hybrid DFT (HSE06) predicts that MnAl2Po4 (space group I-42m) has a calculated band-gap energy of 1.13 eV.

DFT (r2SCAN) gives La5ZnPb3 (space group P63/mcm) a n(La 5d) per atom summed over filled states of 2.1, an occupied La 5d band center relative to the Fermi level of -1.41 eV, a n(La 4f) per atom summed over filled states of 0.1, an occupied La 4f band center relative to the Fermi level of -0.99 eV, a n(Zn 3d) per atom summed over filled states of 9.9 and an occupied Zn 3d band center relative to the Fermi level of -7.40 eV.

DFT (r2SCAN) gives CeCuGe (space group P63/mmc) a d ln μ/d ln V of the magnetic moment μ of 0.29 and a hydrostatic bulk modulus of 77.7 GPa.

r²SCAN+rVV10 gives BaEuMnS3 (space group Cmcm) a degree of spin polarization of the current of 100 %.

DFT (r2SCAN) gives Ba2Pd4SbAs3 (space group P-4m2) a n(Ba 5p) per atom summed over filled states of 6.0, an occupied Ba 5p band center relative to the Fermi level of -13.30 eV, a n(Pd 4d) per atom summed over filled states of 9.3, an occupied Pd 4d band center relative to the Fermi level of -3.13 eV, a n(Sb 5s) per atom summed over filled states of 1.7 and an occupied Sb 5s band center relative to the Fermi level of -9.44 eV.

DFT (r2SCAN) predicts that ScP3O9 (space group Cc) has an electron DOS effective mass of 6.7 m_e, a N_C (300 K) of 4.4e+20 cm^-3, an energy of the next conduction band above the lowest one of 0.02 eV, an effective mass of a hole (m*_h) of 5.7 m_e, a DOS effective mass m*_DOS (holes) of 8.7 m_e and an effective DOS N_v (T = 300 K) of 6.5e+20 cm^-3.

DFT (r2SCAN) gives La3Mg2Zn (space group P4/mmm) an ε_2 at 3 eV excluding the intraband (Drude) term of 8.7 and an ε_2 at 5 eV excluding the intraband (Drude) term of 5.1.

r²SCAN+rVV10 gives C15H17IO3 (space group P-1) a hole effective mass m_h* at 8° from [010] of 5.2 m_e, a m_h* (13° from a*) of 8.0 m_e and a hole effective mass at 14 degrees from the direction perpendicular to the ab plane of 22 m_e.